First-principles data

Tetrakis(dimethylamido)hafnium adsorbed on a full inhibitor layer of octylphosphonic acid (bound by OctPO3H2 + OH* → PC8H17O3* + H* + H2O; 5.0 per nm²), less one molecule per cell, on amorphous HfO2 with 6.7 OH per nm² (1.19 nm² cell, gas at 10 Pa) was studied in transition-state theory on HSE06-D3(BJ)//r²SCAN+rVV10 (remark: not checked against measurements; one patch of a glass that a learned potential made; the reference layer relaxed to a lower form; with estimated vibrations), where its log10 θ<sub>eq</sub> of the intact molecule at 250 °C, neglecting reactions equals -8.8.
The reaction [C6H6N]* + InCp → C5H5* + [C6H6N]In (InCp = (cyclopentadienyl)indium) at a full inhibitor layer of aniline (bound by aniline → C6H6N* + ½ H2; 4.5 per nm²) on bare TiN(100) surface (1.78 nm² of surface per supercell) was studied in r²SCAN+rVV10 (remark: not checked against measurements; from a constrained structure, not a true saddle; its electronic state is in doubt), where its activation energy from the adsorbed state equals 4.00 eV.